When a pair made of Mn replacing Ga and a N-site vacancy in wurtzite gallium nitride (charge +3, spin 2, about Cs symmetry, nucleus: Mn with 3 N at 1.88 to 1.91 Å, part of the defect and with the most spin) is calculated with r2SCAN on HSE06 geometries (remark: transition-metal guests' couplings missed their lab check; the orbital term is left out, and may be large), the A_iso(⁵⁵Mn) is 107 MHz and the dipolar part T of the ⁵⁵Mn hyperfine interaction (A∥ = a_iso + 2T) is 16.7 MHz.